Calculated properties

1. Nb1 S3 Se1 Sn1 (#156), Sb substitutional on Sn (next to 6 S), 1/6 substitution: MACE-MPA-0 (machine-learned potential) (remark: doubtful: it includes the strain energy of another functional's geometry) substitution energy 0.92 eV
2. Ag2 Au8 Cr1 (#2): OFR2 (remark: not the ground state; doubtful: it includes the strain energy of another functional's geometry) energy of formation -0.01 eV/atom
3. Au1 Ru2 Sc3 (#123), (101) surface, film 12.3 angstroms in thickness: HISS (remark: doubtful: it includes the strain energy of another functional's geometry) surface energy 2.19 J/m2
4. Cd5 Te6 Zn1 (#146), Cl substitutional on Te (site 3 of 4), 1/12 substitution: PBEsol substitution energy 0.38 eV
5. InAl4N5 (I-4): MGGAC mean electron mass 0.30 m_e
6. Al2 As1 Sb1 (#122): GAM (remark: doubtful) mean electronic relative permittivity 11.06, long-wavelength refractive index (mean over directions) 3.326
7. Pd1 Sc1 Si1 (#62), (001) surface, film 14.9 angstroms in thickness: HSE06 work function 3.36 eV
8. InAl4P2As3 (Cm), (010) surface, 4.0 Å film: r²SCAN+D3(BJ) electron affinity 3.60 eV
9. Br4 Hg1 Li2 (#82): PET-OMat-S (machine-learned potential) elastic constant C44 6.70 GPa, Poisson's ratio (Hill average) 0.300, longitudinal speed of sound in a polycrystal 2.078 km/s, transverse speed of sound in a polycrystal 1.110 km/s, elastic Debye temperature 117.7 K
10. Ba2 Cu1 Ge2 O7 (#113), (100) surface, film 4.2 angstroms in thickness: PBEsol largest spin moment on one atom 0.521 μB
11. Br2 Zn1 (#137), Bi substitutional on Zn, 1/8 substitution: LDA net spin moment of the cell 1 μB, largest spin moment on one atom 0.296 μB
12. Ga1 Ge1 Te3 (#162): HSE06+D3(BJ) theoretical band gap 0.34 eV